Calculated properties

According to r²SCAN, the (10-10) surface of URhGa (space group P-62m) has a surface energy σ of 1.5 J m-2.